η-Nb3Fe3N (Fd-3m) was studied in DFT (r2SCAN) (remark: metallic, and in good metals electrons carry most of the heat), where its Pugh ratio (K/G) equals 1.88, its longitudinal sound velocity equals 6.75 km s⁻¹, its transverse speed of sound equals 3.77 km s⁻¹, its mean sound speed equals 4.20 km s⁻¹, its Debye temperature T<sub>D</sub> equals 526 K and its minimum phonon thermal conductivity equals 1.4 W/m·K.

V<sub>4</sub>Mo<sub>3</sub>Pt (P4/mmm) was studied in DFT (r2SCAN) (remark: metallic, and in good metals electrons carry most of the heat), where its Pugh ratio (K/G) equals 2.60, its longitudinal sound velocity equals 6.07 km s⁻¹, its transverse speed of sound equals 3.06 km s⁻¹, its mean sound speed equals 3.43 km s⁻¹, its Debye temperature T<sub>D</sub> equals 422 K and its minimum phonon thermal conductivity equals 1.2 W/m·K.

Within DFT (r2SCAN), BaIrSn<sub>2</sub>Ge (I4mm) (remark: metallic, and in good metals electrons carry most of the heat) is found to have a Pugh ratio (K/G) of 1.95, a longitudinal sound velocity of 3.78 km s⁻¹, a transverse speed of sound of 2.09 km s⁻¹, a mean sound speed of 2.33 km s⁻¹, a Debye temperature T<sub>D</sub> of 237 K and a minimum phonon thermal conductivity of 0.52 W/m·K.

Nb<sub>3</sub>W(PO<sub>4</sub>)<sub>6</sub> (R3) was studied in r²SCAN+U, where its Pugh ratio (K/G) equals 1.62, its longitudinal sound velocity equals 5.73 km s⁻¹, its transverse speed of sound equals 3.34 km s⁻¹, its mean sound speed equals 3.70 km s⁻¹, its Debye temperature T<sub>D</sub> equals 454 K and its minimum phonon thermal conductivity equals 1.2 W/m·K.

Ba<sub>2</sub>Mg<sub>12</sub>Pt<sub>7</sub> (P-6) was studied in DFT (r2SCAN) (remark: metallic, and in good metals electrons carry most of the heat), where its Pugh ratio (K/G) equals 2.63, its longitudinal sound velocity equals 3.79 km s⁻¹, its transverse speed of sound equals 1.90 km s⁻¹, its mean sound speed equals 2.13 km s⁻¹, its Debye temperature T<sub>D</sub> equals 232 K and its minimum phonon thermal conductivity equals 0.56 W/m·K.

Within DFT (r2SCAN), UPtGe (Pnma) (remark: metallic, and in good metals electrons carry most of the heat) is found to have a Pugh ratio (K/G) of 2.29, a longitudinal sound velocity of 3.69 km s⁻¹, a transverse speed of sound of 1.94 km s⁻¹, a mean sound speed of 2.17 km s⁻¹, a Debye temperature T<sub>D</sub> of 237 K and a minimum phonon thermal conductivity of 0.57 W/m·K.

Ti<sub>3</sub>Ni<sub>2</sub>Ga<sub>4</sub> (C2/m) was studied in DFT (r2SCAN) (remark: metallic, and in good metals electrons carry most of the heat), where its Pugh ratio (K/G) equals 1.73, its longitudinal sound velocity equals 5.95 km s⁻¹, its transverse speed of sound equals 3.40 km s⁻¹, its mean sound speed equals 3.78 km s⁻¹, its Debye temperature T<sub>D</sub> equals 463 K and its minimum phonon thermal conductivity equals 1.2 W/m·K.

C<sub>4</sub>H<sub>14</sub>N<sub>2</sub>O<sub>6</sub>P<sub>2</sub>Zn<sub>2</sub> (P2<sub>1</sub>/c) was studied in r²SCAN+rVV10, where its Pugh ratio (K/G) equals 2.29, its longitudinal sound velocity equals 3.95 km s⁻¹, its transverse speed of sound equals 2.08 km s⁻¹, its mean sound speed equals 2.32 km s⁻¹, its Debye temperature T<sub>D</sub> equals 335 K and its minimum phonon thermal conductivity equals 1.1 W/m·K.

MnTaSe<sub>4</sub> (C2/m) was studied in r²SCAN+rVV10 (remark: metallic, and in good metals electrons carry most of the heat), where its Pugh ratio (K/G) equals 1.64, its longitudinal sound velocity equals 3.07 km s⁻¹, its transverse speed of sound equals 1.78 km s⁻¹, its mean sound speed equals 1.98 km s⁻¹, its Debye temperature T<sub>D</sub> equals 209 K and its minimum phonon thermal conductivity equals 0.46 W/m·K.

Cr<sub>3</sub>Rh<sub>5</sub> (Cmmm) was studied in DFT (r2SCAN) (remark: metallic, and in good metals electrons carry most of the heat), where its Pugh ratio (K/G) equals 1.64, its longitudinal sound velocity equals 6.06 km s⁻¹, its transverse speed of sound equals 3.51 km s⁻¹, its mean sound speed equals 3.90 km s⁻¹, its Debye temperature T<sub>D</sub> equals 486 K and its minimum phonon thermal conductivity equals 1.3 W/m·K.

Au<sub>3</sub>Ge<sub>2</sub>Sb<sub>2</sub> (C2/m) was studied in DFT (r2SCAN) (remark: metallic, and in good metals electrons carry most of the heat), where its Pugh ratio (K/G) equals 4.55, its longitudinal sound velocity equals 3.04 km s⁻¹, its transverse speed of sound equals 1.25 km s⁻¹, its mean sound speed equals 1.42 km s⁻¹, its Debye temperature T<sub>D</sub> equals 149 K and its minimum phonon thermal conductivity equals 0.38 W/m·K.

Ti2AuC (Cmcm) was studied in DFT (r2SCAN) (remark: metallic, and in good metals electrons carry most of the heat), where its Pugh ratio (K/G) equals 2.60, its longitudinal sound velocity equals 5.39 km s⁻¹, its transverse speed of sound equals 2.72 km s⁻¹, its mean sound speed equals 3.05 km s⁻¹, its Debye temperature T<sub>D</sub> equals 379 K and its minimum phonon thermal conductivity equals 1.1 W/m·K.